First-principles data

gas-phase ligand exchange Rh(C2H4)2(acac) + Al(CH3)3 → Rh(C2H4)2(CH3) + Al(acac)(CH3)2, acac: acetylacetonate
functional: PBE0-D3(BJ) on a saddle from the learned potential OrbMol-v2
remark: not checked against measurements; DFT didn't confirm this saddle; a far lower saddle may exist
electronic energy of the transition state for step 1 of 2 on the singlet pathway relative to the separated reactants: -64.8 kJ/mol